| Compound | Space group | Method | Result |
|---|---|---|---|
| InSc4Se6 | Cmcm, #63 | DFT (r2SCAN) | scandium 3d occupation number per atom 1.7; indium 5s occupation number per atom 1.8; occupied In 5s band center relative to the Fermi level -3.42 eV; indium 5p occupation number per atom 1.1; selenium 4p occupation number per atom 4.7; occupied Se 4p band center relative to the Fermi level -4.02 eV |
| BiPd15Sc4 | P4/mmm, #123 | DFT (r2SCAN) | scandium 3d occupation number per atom 1.7; occupied Sc 3d band center relative to the Fermi level -2.60 eV; palladium 4d occupation number per atom 9.3; occupied Pd 4d band center relative to the Fermi level -2.73 eV; bismuth 6s occupation number per atom 1.7; occupied Bi 6s band center relative to the Fermi level -11.29 eV |